Simulation summary

DFT-r2SCAN run on B2 ZnCu finished: E_f = -0.10 eV per atom; vs experiment: formation enthalpy -24.1 kJ/mol (ordered)